## Ta (space group Im-3m), randomly placed Ag atoms on Ta sites, 3.0 per 100 lattice sites, atoms at rest, averaged over directions
LDA + Kubo-Greenwood on PBEsol geometries results
ρ_res: 13.6 μΩ·cm
specific residual resistivity of the defects ρ0/c: 4.5 μΩ cm per % of sites

## ruthenium (Ru) (space group No. 194), random substitution of ruthenium by tantalum, 3.1 defects per 100 lattice sites, static lattice, directionally averaged
PBEsol + Kubo-Greenwood results
ρ_res: 8.3 μΩ·cm
specific residual resistivity of the defects ρ0/c: 2.7 μΩ cm per % of sites

## scandium trialuminide (Al3Sc) (space group No. 221), random substitution of aluminum by indium, 8% of Al sites, equivalent to 5.8 per 100 total lattice sites, no thermal vibrations, isotropic average
LDA + Kubo-Greenwood on PBEsol geometries results
remark: the extrapolation to zero broadening is over 20% unsure
ρ_res: 4.3 μΩ·cm
specific residual resistivity of the defects ρ0/c: 0.75 μΩ cm per % of sites

## Ni3Al (space group Pm-3m), randomly placed Al atoms on Ni sites, 2.9 per 100 lattice sites, or 4% of the Ni sites, begun with parallel moments, atoms at rest, averaged over directions, two spin channels in parallel
r2SCAN + Kubo-Greenwood on PBEsol geometries results
remark: the extrapolation to zero broadening is over 20% unsure; spin mixing could raise it; spin-orbit coupling, which is left out, would probably raise it; any ferromagnetism of this host is weak, and may not be real; this functional tends to overestimate metals' moments
ρ_res: 19.3 μΩ·cm
specific residual resistivity of the defects ρ0/c: 6.7 μΩ cm per % of sites

## titanium disilicide (TiSi2) (space group No. 70), random substitution of titanium by ruthenium, 9% of Ti sites, equivalent to 2.9 per 100 total lattice sites, no thermal vibrations, isotropic average
LDA + Kubo-Greenwood on PBEsol geometries results
ρ_res: 93.5 μΩ·cm
specific residual resistivity of the defects ρ0/c: 33 μΩ cm per % of sites

## copper dialuminide (CuAl2) (space group No. 140), random substitution of aluminum by titanium, 9% of Al sites, equivalent to 6.2 per 100 total lattice sites, no thermal vibrations, isotropic average
LDA + Kubo-Greenwood on PBEsol geometries results
ρ_res: 63.6 μΩ·cm
specific residual resistivity of the defects ρ0/c: 10 μΩ cm per % of sites

## NiAl (space group Pm-3m), randomly placed Cu atoms on Ni sites, 11.8 per 100 lattice sites, or 24% of the Ni sites, atoms at rest, averaged over directions
PBEsol + Kubo-Greenwood results
ρ_res: 6.3 μΩ·cm
specific residual resistivity of the defects ρ0/c: 0.53 μΩ cm per % of sites

## rhodium (Rh) (space group No. 225), random substitution of rhodium by tin, 2.9 defects per 100 lattice sites, static lattice, directionally averaged
r2SCAN + Kubo-Greenwood on PBEsol geometries results
ρ_res: 10.0 μΩ·cm
specific residual resistivity of the defects ρ0/c: 3.5 μΩ cm per % of sites

## aluminum (Al) (space group No. 225), random substitution of aluminum by rhodium, 2.9 defects per 100 lattice sites, static lattice, directionally averaged
r2SCAN + Kubo-Greenwood on PBEsol geometries results
ρ_res: 9.9 μΩ·cm
specific residual resistivity of the defects ρ0/c: 3.4 μΩ cm per % of sites

## cobalt disilicide (CoSi2) (space group No. 225), random substitution of cobalt by platinum, 36% of Co sites, equivalent to 12.1 per 100 total lattice sites, no thermal vibrations, isotropic average
r2SCAN + Kubo-Greenwood on PBEsol geometries results
remark: the extrapolation to zero broadening is over 20% unsure
ρ_res: 12.7 μΩ·cm
specific residual resistivity of the defects ρ0/c: 1.1 μΩ cm per % of sites

## trimolybdenum silicide (Mo3Si) (space group No. 223), oxygen atoms inserted at random interstitial positions, 12.0 defects per 100 lattice sites, static lattice, directionally averaged
r2SCAN + Kubo-Greenwood on PBEsol geometries results
remark: not checked against measurements; the interstitials may not be on their most stable site; another site could change it twofold or more
ρ_res: 111 μΩ·cm
specific residual resistivity of the defects ρ0/c: 9.3 μΩ cm per % of sites

## non-crystalline Ru45Si30O25, liquid-quenched, without atomic vibrations
r2SCAN + Kubo-Greenwood on PBEsol geometries results
remark: this method missed its lab check on glasses; the true value may be far higher, owing to localization; its elements have begun to separate, so it may depend on the cell's size; a learned potential made the glass
residual dc resistivity: 345 μΩ·cm

## tungsten (W) (space group No. 229), random substitution of tungsten by zirconium, 6.0 defects per 100 lattice sites, static lattice, directionally averaged
PBEsol + Kubo-Greenwood results
remark: the extrapolation to zero broadening is over 20% unsure; spin-orbit coupling, which is left out, would probably raise it
ρ_res: 8.5 μΩ·cm
specific residual resistivity of the defects ρ0/c: 1.4 μΩ cm per % of sites

## AlY (space group No. 63), random substitution of yttrium by aluminum, 12% of Y sites, equivalent to 6.2 per 100 total lattice sites, no thermal vibrations, isotropic average
r2SCAN + Kubo-Greenwood on PBEsol geometries results
remark: even the perfect host changes shape in PBEsol, so it may not keep this structure; the lattice partly rebuilt itself on relaxing; a cell changed shape, which a film might not allow
ρ_res: 145 μΩ·cm
specific residual resistivity of the defects ρ0/c: 23 μΩ cm per % of sites